Mo2SiTeSe3S2 (P21/c) was studied in r2SCAN, where its net magnetic moment equals 0.00 μB/atom. BaTi3O7 (C2/m) was studied in HSE06, where its calculated band gap equals 3.81 eV. Within r2SCAN, the (111) orthorhombic PdSi surface is found to have a surface energy of 1.28 J/m2. Within r2SCAN, the (001) Ir4LaRbSi4 surface (P4/mmm) is found to have a surface energy of 0.40 J/m2. Within HSE06, Hf3O8Si (I-42m) is found to have a calculated least direct gap of 6.58 eV. AgMg6AlSn8(BO3)16 (R-3) was studied in r2SCAN, where its net magnetic moment equals 0.00 μB/atom. ZnTe (Pnnm) was studied in r2SCAN+rVV10, where its net magnetic moment equals 0.00 μB/atom. the (20-1) C3La2Ta2 surface (C2/m) was studied in r2SCAN, where its work function equals 2.18 eV. Within r2SCAN, Ge3Ir2Tb3 (Cmcm) (remark: 4f moments left out) is found to have a net magnetic moment of 0.00 μB/atom. Within r2SCAN, Mn5Si2 (Ibam) (elements: metals) is found to have an energy of the cheapest swap of two unlike atoms of 2.00 eV. Ni3Sb5 (Cmc21) was studied in r2SCAN, where its shear modulus equals 49 GPa and its Young's modulus equals 127 GPa. Within r2SCAN+rVV10, the (11-23) Chevrel-phase Mo3Te4 surface is found to have a surface energy of 0.55 J/m2. the (11-21) hexagonal RuScSi surface was studied in RPBE, where its adsorption energy of N by RPBE equals -1.10 eV. Cu3O4 (C2/m) was studied in r2SCAN+U+rVV10, where its volume equals 11.7 Å³/atom. Within r2SCAN, Nb29Se6S4 (C2/m) is found to have a formation energy of -0.52 eV/atom. Within r2SCAN, Ag2Br4Zn (Fd-3m) is found to have a density of 5.36 g/cm³, an energy above competing phases of 22 meV/atom and a cohesive energy of 2.47 eV/atom.